Computed values

Mg₄Ag₃In (space group P4/mmm) was studied in PET-OMAD-S (machine-learned potential), where its lowest optical phonon at the zone centre (negative if imaginary) equals 49.50 cm⁻¹.